1. (010)-oriented TiSi surface [No. 65], 12.3 Å thick: GGA-PBE (remark: doubtful: it includes the strain energy of another functional's geometry) γ<sub>surf</sub> 1.1 J/m²
2. Hf<sub>4</sub>TiZrS<sub>12</sub>, isolated sheet: HSE IP 6.8 eV